First-principles data

BaY$_{2}$Si$_{2}$O$_{7}$F$_{2}$ in P-1, no. 2, (10-3) face, outermost layer half a plane of O, subsurface half a plane of O and F by r2SCAN → perpendicular relaxation of the outermost oxygen atoms away from the slab's central plane -0.33 Å